Q: What does DFT-r2SCAN give for an O atom (bonded to 1 In, 1 Ga and 1 Zn; 3.43 Å from the defect) at interstitial H (charge -1; as a hydroxyl; nearest metals Zn at 2.5 Å, Zn at 2.6 Å, Ga at 2.7 Å, Zn at 2.8 Å and Ga at 3.2 Å) in a-InGaZnO4 cooled at a rate of 3 × 10¹² K/s (remark: not checked against measurements; a learned potential made the glass; metals trap two of the electrons, and in HSE06 such forms are almost never as stable as charge +1; includes a lasting rearrangement of the glass; without the cell's charged background, about 0.2 eV higher per unit of positive charge; with the core hole its sign may differ)?
A: The initial-state contribution to the O 1s binding energy shift from the average over O atoms in the defect-free film is 0.06 eV and the O 1s BE shift (initial state only, same atom, defective minus pristine) is -0.22 eV.

Q: What does DFT-r2SCAN give for an O atom (bonded to 4 In; 3.35 Å from the defect) at interstitial H (charge -1; as H on metal; nearest metals In at 1.9 Å, In at 2.0 Å, In at 2.7 Å, Zn at 2.9 Å and In at 3.2 Å) in a-InGaZnO (In:Ga:Zn = 3:1:1) (remark: not checked against measurements; a learned potential made the glass; usually not the lowest form at this charge; includes a lasting rearrangement of the glass; without the cell's charged background, about 0.2 eV higher per unit of positive charge; with the core hole its sign may differ)?
A: The initial-state contribution to the O 1s binding energy shift from the average over O atoms in the defect-free film is 0.00 eV and the O 1s BE shift (initial state only, same atom, defective minus pristine) is -0.03 eV.